Calculated properties

* Zn2Cu2Sr3As4 (P-3m1): PET-MAD-S 1.6 (machine-learned potential) mean atomic volume 22.4 Å³ per atom
* ScIn2AlGaN5 (Cm): DFT-PBEsol (remark: doubtful) orientationally averaged effective hole mass (harmonic average) 0.603 m₀